DFT results

substrate-free single-layer h-BN, recoil ejection of B from the surface, kick 50° from the outward normal at a random open azimuth to the B atom, which has 3 B-N bonds to the surface and is outermost, 4.06 nm² cell at 0 K, one trajectory after a recoil of 20.46 eV
functional: r2SCAN molecular dynamics
magnetic moment within the B's atomic spheres (at 4.53 fs): 0.00 μB
magnetic moment within the B's atomic spheres (at 8.9 fs): 0.38 μB
magnetic moment within the B's atomic spheres (at 15.17 fs): 0.02 μB
magnetic moment within the B's atomic spheres (at 21.81 fs): 0.02 μB
magnetic moment within the B's atomic spheres (at 32.14 fs): 0.03 μB
magnetic moment within the B's atomic spheres (at 49.56 fs): 0.33 μB